Simulation summary

Calculations on an O atom (bonded to 1 In, 2 Ga and 1 Zn at 1.86 to 2.35 Å) in InGaZnO₄ quenched into the amorphous state at 3 K ps⁻¹ (quenched structure 7, no defects) with r2SCAN meta-GGA (remark: such values missed their lab check; a learned potential made the glass) yield an oxygen-17 quadrupolar coupling C_Q of 2.91 MHz and a η_Q of 0.64.
With r2SCAN with semicore states, we obtain for an O atom (bonded to 2 In and 1 Ga at 1.80 to 2.19 Å) in a-In-Ga-O (cation ratio In:Ga = 1:1) (quenched structure 3, no defects) (remark: such values missed their lab check; a learned potential made the glass) an oxygen-17 quadrupolar coupling C_Q of 5.06 MHz.
Calculations on an O atom (bonded to 3 Ga at 1.86 to 1.93 Å) in a-In–Ga–Zn–O with cation ratio In:Ga:Zn = 1:3:2 (quenched structure 4, no defects) with r2SCAN meta-GGA (remark: such values missed their lab check; a learned potential made the glass) yield an oxygen-17 quadrupolar coupling C_Q of 5.89 MHz and a η_Q of 0.37.
Calculations on an O atom (bonded to 3 In; 3.93 Å from the defect) at interstitial H (charge -1; as H on metal; nearest metals Ga at 1.8 Å, In at 1.9 Å, Ga at 2.8 Å, In at 3.1 Å and In at 3.3 Å) in a-In–Ga–Zn–O with cation ratio In:Ga:Zn = 2:2:1 with r2SCAN meta-GGA (remark: such values missed their lab check; a learned potential made the glass; usually not the lowest form at this charge) yield an oxygen-17 quadrupolar coupling C_Q of 5.25 MHz and a η_Q of 0.32.
With LAK on r2SCAN geometries, we obtain for an O atom (bonded to 3 In and 1 Ga; 3.27 Å from the defect) at interstitial H (charge +1; as a hydroxyl; nearest metals In at 2.6 Å, In at 2.6 Å, Ga at 2.8 Å, In at 2.8 Å and In at 3.2 Å) in amorphous In-Ga oxide (In:Ga = 3:1) (remark: such values missed their lab check; a learned potential made the glass; includes a lasting rearrangement of the glass) an oxygen-17 quadrupolar coupling C_Q of -1.92 MHz.
With LAK on r2SCAN geometries, we obtain for an O atom (bonded to 1 Ga and 3 Zn; 2.83 Å from the defect) at an O vacancy holding one H (charge -1; as H on metal; the missing O was bonded to 2 Ga and 1 Zn; nearest metals Ga at 1.4 Å, Zn at 1.5 Å, Ga at 2.1 Å, Zn at 3.1 Å and Ga at 3.3 Å) in a-Ga-Zn-O (cation ratio Ga:Zn = 2:1) (remark: such values missed their lab check; a learned potential made the glass; metals trap two of the electrons, and in HSE06 such forms are almost never as stable as charge +1) an oxygen-17 quadrupolar coupling C_Q of -1.87 MHz.
Calculations on an O atom (bonded to 2 Ga and 1 Zn; 2.86 Å from the defect) at interstitial H (charge -1; as a hydroxyl; nearest metals Ga at 2.3 Å, Ga at 2.4 Å, Ga at 2.4 Å, Ga at 2.9 Å and Ga at 3.0 Å) in a-Ga-Zn-O (cation ratio Ga:Zn = 5:1) with r2SCAN meta-GGA (remark: such values missed their lab check; a learned potential made the glass; metals trap two of the electrons, and in HSE06 such forms are almost never as stable as charge +1) yield an oxygen-17 quadrupolar coupling C_Q of 4.84 MHz and a η_Q of 0.35.
With LAK on r2SCAN geometries, we obtain for an O atom (bonded to 4 In; 3.74 Å from the defect) at interstitial H (charge -1; as a hydroxyl; nearest metals In at 2.4 Å, In at 2.5 Å, In at 2.5 Å, In at 2.6 Å and In at 3.1 Å) in a-In–Ga–Zn–O with cation ratio In:Ga:Zn = 10:1:1 (remark: such values missed their lab check; a learned potential made the glass; it may ionize in a larger cell; metals trap two of the electrons, and in HSE06 such forms are almost never as stable as charge +1; includes a lasting rearrangement of the glass) an oxygen-17 quadrupolar coupling C_Q of -2.38 MHz.
With r2SCAN meta-GGA, we obtain for an O atom (bonded to 1 In and 3 Zn; 2.95 Å from the defect) at interstitial H (charge -1; as a hydroxyl; nearest metals Zn at 2.3 Å, Zn at 2.4 Å, Ga at 2.5 Å, In at 2.7 Å and In at 3.0 Å) in a-In–Ga–Zn–O with cation ratio In:Ga:Zn = 1:2:1 (remark: such values missed their lab check; a learned potential made the glass; metals trap two of the electrons, and in HSE06 such forms are almost never as stable as charge +1) an oxygen-17 quadrupolar coupling C_Q of -1.53 MHz and a η_Q of 0.33.
Calculations on an O atom (bonded to 2 In and 1 Ga; 3.85 Å from the defect) at an O vacancy (charge 0; the missing O was bonded to 1 Ga and 2 Zn; nearest metals Ga at 1.6 Å, Zn at 1.6 Å, Zn at 2.8 Å, Zn at 3.0 Å and Zn at 3.3 Å) in a-In–Ga–Zn–O with cation ratio In:Ga:Zn = 2:1:1 with r2SCAN meta-GGA (remark: such values missed their lab check; a learned potential made the glass) yield an oxygen-17 quadrupolar coupling C_Q of 5.06 MHz and a η_Q of 0.76.
With HSE06 on r2SCAN geometries, we obtain for an O atom (bonded to 2 In and 2 Zn; 2.90 Å from the defect) at interstitial H (charge -1; as H on metal; nearest metals Zn at 1.6 Å, Ga at 1.8 Å, In at 3.0 Å, Zn at 3.5 Å and In at 3.5 Å) in amorphous In-Ga-Zn oxide (In:Ga:Zn = 2:1:2) (remark: such values missed their lab check; a learned potential made the glass; usually not the lowest form at this charge; includes a lasting rearrangement of the glass) an oxygen-17 quadrupolar coupling C_Q of -2.07 MHz.
Calculations on an O atom (bonded to 4 In; 3.59 Å from the defect) at an O vacancy holding one H (charge -1; as H on metal; the missing O was bonded to 3 In; nearest metals In at 1.4 Å, In at 1.9 Å, In at 2.3 Å, In at 3.1 Å and In at 3.8 Å) in amorphous In₂O₃ (a-In₂O₃) with LAK on r2SCAN geometries (remark: such values missed their lab check; a learned potential made the glass; metals trap two of the electrons, and in HSE06 such forms are almost never as stable as charge +1) yield an oxygen-17 quadrupolar coupling C_Q of 2.34 MHz.